Simulation summary

Ga7 P7 Si2 [#25] by DFT (r2SCAN) => formation energy -0.44 eV/atom
Ba1 Nb1 O6 Ta1 [#158] by DFT (r2SCAN) => formation energy -3.19 eV/atom